Calculated properties

Q: What does DFT (r2SCAN) give for AlVO₄ [#2]?
A: The calculated least direct gap slope with log volume is -2.40 eV and the hydrostatic bulk modulus is 119 GPa.

Task: estimate the DFT (r2SCAN) result for Ti2TaCo3 [Imma].
Answer: nearest neighbours (Ti–Co) 2.58 Å and nearest neighbours (Ta–Co) 2.63 Å

Task: estimate the DFT (r2SCAN) result for CsRb₂Ga₉ [#119].
Answer: distance to the next valence band 0.43 eV

Q: What does DFT (r2SCAN) give for NaAl₅Ti₂O₁₂ [#55]?
A: The electron mass (along c) is 2.8 m_e and the electron mass (along a) is 34 m_e.